crystal; symmetry; case; functional; density [g/cm^3]; cohesive energy (E_coh) [eV atom⁻¹]; electronic density of states at the Fermi level N(EF) [per eV per atom]
CoVP; Pnma; spin polarisation off; DFT (PBE); 6.82; 5.47; 0.98